DFT results

Formula & Symmetry & Case & Theory & Ionisation energy [eV] \\
\hline
CdIn4As4S & R3m & (11-20) surface & r²SCAN+rVV10 & 5.2 \\
CsUO3F & P21/m & (001) surface & r2SCAN & 5.9 \\